First-principles data

Within DFT-r2SCAN, Sn$_{2}$Co$_{3}$Nb$_{2}$ (space group #115) is found to have a net magnetization of 0.43 μB per atom.
Within DFT-r2SCAN, GaTa$_{2}$Ti$_{2}$C$_{3}$ (space group #194) is found to have a net magnetization of 0.00 μB per atom.